DFT results

1. amorphous InGaZnO4 with a low mass density of 4.75 g cm⁻³, O atom (bonded to 2 In, 1 Ga and 1 Zn at 1.88 to 2.25 Å), sample 7, generated by quenching, no defect introduced: r2SCAN with semicore states (remark: such values missed their lab check; a learned potential made the glass) electric quadrupole coupling constant C_Q of the O-17 nucleus -2.05 MHz
2. amorphous In-Ga-Zn-O (In:Ga:Zn = 2:2:1), O atom (bonded to 3 In and 1 Zn; 2.90 Å from the defect) at interstitial H (charge +1; as a hydroxyl; nearest metals Zn at 2.4 Å, In at 2.4 Å, Zn at 2.6 Å, Ga at 2.7 Å and Zn at 2.9 Å): LAK on r2SCAN geometries (remark: such values missed their lab check; a learned potential made the glass) electric quadrupole coupling constant C_Q of the O-17 nucleus -2.68 MHz
3. amorphous In-Ga oxide (In:Ga = 1:1), O atom (bonded to 3 In and 1 Ga at 2.11 to 2.20 Å), defect-free, quenched sample 2: HSE06 on r2SCAN geometries (remark: such values missed their lab check; a learned potential made the glass) electric quadrupole coupling constant C_Q of the O-17 nucleus -2.68 MHz